Calculated properties

the attack of water on SiF3-OSn(OH)3 (a cluster representing tin silicate) that breaks the Si–O bond in aqueous solution (3 further explicit waters, in pure water, associative path) was studied in ωB97M-V/SMD//B3LYP-D4 (remark: this method missed its lab check; no saddle was found, so a constrained structure stands in for it; includes the metal's uptake of water; the metal may hold too few waters; forms with a further bridge, which can be much lower, were left out), where its relative electronic energy of TS4 (Si–O bond breaking, separated reactants set to zero) equals -76.0 kJ/mol. The band of the twist of SiH2 bonded to Cl and O (one mode per cell) at the reacting site after the step O-SiMe3* + SiH2Cl2 → O-SiH2Cl* + SiMe3Cl (earlier: SiMe3(NMe2) binds at O-H and loses NMe2 as HNMe2) on (101) surface of α-cristobalite SiO2 with 4.9 Q³ silanols/nm² (1.6 nm² cell) was studied in r²SCAN+rVV10 (remark: the product may have lower forms), where its relative contribution of the named vibration to the band equals 59 %. A Na atom occupying a Mg lattice site next to a Ti atom occupying a Mg lattice site in periclase (magnesium oxide) (charge +1) was studied in r2SCAN (remark: such values missed their lab check, which had only other elements), where its initial-state contribution to the Mg 2p XPS binding-energy shift from the pristine crystal, averaged over 2 atoms 2.6 Å from the defect centre equals 0.53 eV, its initial-state contribution to the Mg 2p XPS binding-energy shift from the pristine crystal, averaged over 3 atoms 3.9 Å from the defect centre equals 0.19 eV and its Mg 2p initial-state CLS (binding-energy scale, perfect-crystal reference) of one atom at a distance of 4.4 Å from the defect centre equals 0.19 eV. Within HSE06 + transition-state theory with a kT/h prefactor, an O3≡Si• dangling bond near the SiO2/Si0.5Ge0.5(001) interface, with the Si0.5Ge0.5 pseudomorphically strained to Si (3.6 Å into the amorphous SiO2 from interface 2, total charge 0, reaction: Si-H + HCl → Si-Cl + H2) (remark: one path at one site in one model; the products have a lower arrangement; not checked against measurements) is found to have a log10 of the ZPE-corrected reverse rate constant in s⁻¹ at 125 °C of -13.0 and a log10 of the ZPE-corrected reverse rate constant in s⁻¹ at 400 °C of -2.2. Li on Ga's site next to Si on Ga's site in wurtzite GaN in P63mc (charge +1, spin 1, about C1 symmetry, nucleus: Si with 4 N at 1.73 to 1.80 Å, part of the defect, 3.87 Å from the atom with the most spin) was studied in r²SCAN on HSE06 geometries, where its net spin within the atom's Voronoi cell equals -0.001 electrons. CH3F* → CH3* + F* on the Ni/Si-terminated NiSi(010) surface (lattice parameters b < a < c) was studied in rev-vdW-DF2 (remark: not checked against measurements), where its ΔE_rxn (species adsorbed separately) equals -2.71 eV. Within r2SCAN, vacancy-assisted In migration in Ni2Si (dinickel silicide) in #62 (on Ni's site, paired with a vacancy of Ni, axes b < a < c) (remark: not checked against measurements; activation energies built on it missed their lab check) is found to have an E_m along [100] of 1.46 eV, an in-plane (001) migration barrier, upper bound of 1.48 eV, an upper bound on the 3D migration barrier of 1.72 eV and an E_saddle,max (solute hops) − E_min (solute–vacancy pair) of 1.09 eV. An O atom (bonded to 4 In; to 3 In without the defect; 3.01 Å from the defect) at an O vacancy holding one H (charge +1; as H on metal; the missing O was bonded to 4 In; nearest metals In at 2.1 Å, In at 2.2 Å, In at 2.3 Å, In at 2.8 Å and In at 3.8 Å) in amorphous mixed oxide of indium, gallium and zinc in the atomic proportions 4:1:1 was studied in HSE06 on r²SCAN geometries (remark: such values missed their lab check; a learned potential made the glass), where its NQCC C_Q for ¹⁷O equals 3.14 MHz. the reaction H2* → 2 H* on Al-terminated Al3Ti(110) precovered with 3.6 N(CH3)2 per nm² (1.4 nm² cell) was studied in rev-vdW-DF2 (remark: DFT didn't follow the whole path), where its transition-state H–H bond length for the bond being broken equals 0.77 Å, its rigid-slab imaginary frequency at the first-order saddle point, given as a positive number equals 322 cm⁻¹, its Bader charge on the adsorbate in the transition state (net) equals -0.10 e and its ZPVE correction to the forward barrier height equals 0.03 eV. Within binary-encounter-Bethe (BEB) theory on Hartree-Fock orbitals with an ωB97M-V threshold, gaseous Fe(CO)4(PF3) (name: tetracarbonyl(trifluorophosphine)iron) (remark: not checked against measurements; its ionization threshold is unsure) is found to have a total cross section for ionization by electron impact at 70 eV of 16.1 Å², a total cross section for ionization by electron impact at 100 eV of 17.3 Å², a total cross section for ionization by electron impact at 200 eV of 15.8 Å², a total cross section for ionization by electron impact at 500 eV of 10.4 Å² and a total cross section for ionization by electron impact at 1000 eV of 6.64 Å². Within r²SCAN+rVV10//rev-vdW-DF2, CCHCHCHCC* → CHCHCHC* + C2* on the Si-terminated TiSi(210) surface (b < c < a) (remark: not checked against measurements) is found to have a ΔE_rxn (species adsorbed separately) of 0.02 eV. a single interstitial Au atom in a-La2O3 (mean over cells' lowest sites) was studied in r2SCAN (remark: not checked against measurements; a learned potential made the glass), where its (+/-) defect level above the top of the valence band equals 1.97 eV. Within harmonic transition-state theory on RPBE//rev-vdW-DF2, HCOOH* → HCO* + OH* on (CH3)3CN/Mo(321) ((CH3)3CN precoverage = 3.0 nm⁻²) (1.67 nm² cell) (remark: the layer rearranges into a lower form than its reference; the layer has a lower arrangement that the search missed; counts from the reactant's rearranged layer; the top may be too high, as its layer is in a higher form than the reactant's; the search may have missed a lower arrangement of the layer) is found to have a log10 of the forward rate constant in s⁻¹ at 200 °C of 9.7, a log10 of the forward rate constant in s⁻¹ at 300 °C of 10.3 and a log10 of the forward rate constant in s⁻¹ at 400 °C of 10.8. A C atom (bonded to 3 H and C; one of 2 alike) of intact adsorbed iPrOH on amorphous HfO2 with 6.7 F atoms/nm² (coverage 0.84 per nm²) was studied in r²SCAN on r²SCAN+rVV10 geometries (remark: one small patch, and a learned potential made the glass; the surface is metastable, as it has a lower form; a bond of the surface opens), where its Bader charge on C in the ground state equals 0.00 e, its Bader charge on core-ionised C, counting the hole's positive charge equals -1.11 e and its Bader electrons gained by the adsorbate upon core-hole creation (overestimates the charge transfer) equals 0.07. Within PBEsol, a single silver atom on the (0001) face of osmium (remark: the same calculation in r2SCAN+rVV10 missed its lab check on barriers) is found to have a lowest hopping diffusion barrier of 0.093 eV. Within rev-vdW-DF2//r²SCAN+rVV10, the etch step *W + *OH + HBr(g) → *W-Br + H2O(g) (HBr turning OH into H2O; once the site has reacted with 1 HBr) on O-modified W(110) with 0.5 ML O in three-fold hollows ((2×1) periodicity) (1.13 nm² cell) (remark: not checked against measurements) is found to have an adsorption energy before reaction (negative if bound) of -0.50 eV. Within r2SCAN, w-AlN:Y with Y at 33.3% of cation sites ((0001) film at 0% biaxial strain, one quasi-random Al32Y16N48 cell, uniform polarization reversal through the layered hexagonal structure) (remark: the same calculation in r2SCAN+rVV10 missed its lab check; real films switch at far lower fields) is found to have an intrinsic coercive field for forward switching, from the steepest slope of the energy path of 30.5 MV/cm and an E_c (intrinsic, max. path slope, backward) of 31.0 MV/cm. Within RPBE//rev-vdW-DF2, the surface dissociation step CH3CHCH2* + * → CH3CCH2* + H* on Hf/N-terminated HfN(100) is found to have an energy barrier for the surface reaction from the adsorbed initial state of 1.10 eV and an energy of the activated complex relative to the reactant in the gas phase of 0.86 eV. The band of the C-H stretch of CH bonded to two C (2 modes per cell) at the reacting site after the step Si-H* + Ir(acac)3 → Si-Ir(acac)2* + Hacac on hydrogen-terminated silicon (100)-(2×1) with one hydrogen atom at each end of every dimer (1.2 nm² cell) was studied in PBEsol (remark: not checked against measurements; the product may have lower forms), where its absolute IR intensity A per cell (E-field perpendicular to the surface) equals 2.0 km/mol. Within r²SCAN+rVV10//rev-vdW-DF2, the reaction AlH(N(CH3)3)* → AlH* + N(CH3)3* on Al-terminated D023-ZrAl3(110) (remark: this method puts whole depositions too far uphill) is found to have a ΔE_rxn (species adsorbed separately) of -0.12 eV. Within r²SCAN on HSE06 geometries, a Ga-on-As antisite defect next to a Ga-on-As antisite defect in ZB gallium arsenide (charge 0, spin 1, about Cs symmetry, nucleus: As with 4 Ga at 2.44 to 2.46 Å, 4.11 Å from the atom with the most spin, mean of 2 alike) (remark: the ground state is unsure) is found to have a C_Q(⁷⁵As) of 14.7 MHz and a net spin within the atom's Voronoi cell of 0.039 electrons. monoclinic (P21/c) ZrO2 with C on 3.12% of the anion sites and compensating vacancies on 3.12% of the O sites (stress-free, Zr32C2O60 cell) was studied in r²SCAN+rVV10, where its effective number of nearest neighbors of Zr equals 6.5, its average first-shell bond length of Zr equals 2.143 Å, its effective number of nearest neighbors of O equals 3.4, its average first-shell bond length of O equals 2.143 Å, its effective number of nearest neighbors of C equals 3.9 and its average first-shell bond length of C equals 2.156 Å. Within HSE06 on r²SCAN geometries, GaN (P63mc) with Sb on 6.25% of the N sites (2.7×10²¹ cm⁻³) (periodic array of neutral dopants, at the undoped r2SCAN lattice, no spin-orbit coupling) (remark: not checked against measurements; the valence band edge is ill-defined) is found to have a calculated Ē_IB − E_VBM of the lowest in-gap impurity band of 0.23 eV, a calculated bottom of the lowest-lying impurity band within the bandgap, relative to the VBM of -0.02 eV, a calculated top of the lowest impurity band in the band gap, measured from the valence band maximum of 0.63 eV, an occupancy of the lowest-energy impurity band lying in the gap of 100 %, a Sb-projected weight of the lowest gap impurity band of 39 % and a weight on Sb neighbor sites of the lowest-lying impurity band in the gap of 26 %. An O atom (bonded to 2 In and 2 Zn; 3.37 Å from the defect) at interstitial H (charge -1; as a hydroxyl; nearest metals Zn at 2.4 Å, Zn at 2.5 Å, Zn at 2.6 Å, Zn at 2.8 Å and In at 3.3 Å) in amorphous In-Zn mixed oxide with a molar In-to-Zn ratio of 1:1 was studied in r2SCAN (remark: not checked against measurements; a learned potential made the glass; it may ionize in a larger cell; metals trap two of the electrons, and in HSE06 such forms are almost never as stable as charge +1; without the cell's charged background, about 0.2 eV higher per unit of positive charge; with the core hole its sign may differ), where its O 1s binding energy shift in the initial-state approximation, relative to the O mean in the pristine film equals 0.34 eV and its initial-state oxygen 1s core-electron binding energy minus that of the same atom without the defect equals -0.06 eV. An O atom (bonded to 3 Ga; 3.26 Å from the defect) at interstitial H (charge -1; as a hydroxyl; nearest metals Ga at 2.4 Å, Ga at 2.6 Å, Zn at 2.6 Å, Ga at 2.7 Å and Zn at 2.9 Å) in amorphous Ga-Zn mixed oxide with a molar Ga-to-Zn ratio of 5:1 was studied in LAK on r²SCAN geometries (remark: such values missed their lab check; a learned potential made the glass; metals trap two of the electrons; includes a lasting rearrangement of the glass), where its NQCC C_Q for ¹⁷O equals 4.92 MHz. An O atom (bonded to 3 In and 1 Ga at 1.98 to 2.28 Å) in amorphous mixed oxide of indium, gallium and zinc in the atomic proportions 2:3:1 (defect-free, quenched sample 8) was studied in r²SCAN with semicore states (remark: such values missed their lab check; a learned potential made the glass), where its NQCC C_Q for ¹⁷O equals -2.57 MHz. Within r²SCAN + T-matrix and Boltzmann transport, an interstitial B atom in cubic indium arsenide in #216 (charge +1, no free-carrier scattering) (remark: this method missed its lab check on dopants that give free carriers; the defect's scattering is probably a little low; the host's gap nearly or wholly closes in this functional) is found to have a number density of defects degrading the 300 K lattice thermal conductivity by 10% of 2.3e+18 cm^-3 and a number density of defects degrading the 300 K lattice thermal conductivity by 50% of 5.9e+19 cm^-3. Within RPBE//rev-vdW-DF2, the reaction Ru(cod)(CO)3* → Ru(cod)(CO)2* + CO* on Ru(0001) precovered with 1.3 cod per nm² (1.59 nm² cell, cod: 1,5-cyclooctadiene) (remark: an adsorbed state may be short-lived; no saddle, as the path falls straight to the products; the top lies below the separated reactants or products) is found to have a maximum energy along the proposed reaction path, relative to the adsorbed reactant of -0.14 eV. Ga on Al's site near the interface of Al2O3 on GaN(0001) (2.8 Å into the amorphous Al2O3 from interface 1, the Ga face, (0001), of GaN against Al2O3, at a site bonded to 6 O) was studied in HSE06 (remark: one site in one model), where its total spin moment in charge state 0 equals 0.00 μ_B, its Ga–O bond length, the shortest bond of the Ga atom, in charge state 0 equals 1.827 Å and its IAO charge of the Ga atom, charge state 0 equals 1.11 e. the reaction Ir(chd)* → Ir* + chd* on Ir(100) (chd: 1,3-cyclohexadiene) was studied in r²SCAN+rVV10//rev-vdW-DF2 (remark: the same calculation in rev-vdW-DF2 missed its lab check; the barrier may be too low, as DFT didn't follow the whole path; the saddle is mainly another motion than the bond's breaking), where its energy barrier for the surface reaction from the adsorbed initial state equals 1.19 eV. Within RPBE on r²SCAN geometries, vacancy-assisted Sn migration in Ta2AlC in #194 (on Al's site, paired with a vacancy of Al) (remark: the same calculation in r2SCAN missed its lab check) is found to have a Q at fixed vacancy concentration of 0.36 eV. Within r²SCAN with semicore states, a Ga atom (bonded to 5 O at 1.84 to 2.00 Å) in amorphous In-Ga oxide (In:Ga = 2:1) (defect-free, quenched sample 7) (remark: such values missed their lab check; a learned potential made the glass) is found to have a ⁷¹Ga quadrupolar coupling constant C_Q of 10.2 MHz.